Calculated properties

formula, symmetry, system, method, remark, result
CaSi2B2O8, "Pnma, no. 62", F_i, "the study of a defect (r2SCAN, against HSE06's band edges)", -, "defect's formation energy in mid-gap, under the growth that favours it 0.66 eV; interstitial's formation energy in mid-gap, from its element -2.33 eV"
monazite-type BiPO4, "P21/c, no. 14", (011) facet, "HSE06, as a correction to r2SCAN+rVV10", about 0.4 eV more on a face of like energy, ionisation energy by HSE06 8.56 eV; electron affinity by HSE06 at the most stable face 3.22 eV
Cu2CdSnTe2Se2, Fmm2, interstitial Ag, a hydrogen-like model (on r2SCAN+rVV10's band mass), a hydrogen-like estimate, "defect's donor level by HSE06, below the conduction-band bottom 0.01 eV; defect's deepest level by HSE06, from the nearer band edge 0.01 eV"
Gd3Ni6Si2, "Im-3m, no. 229", -, r²SCAN, -, bulk modulus 122 GPa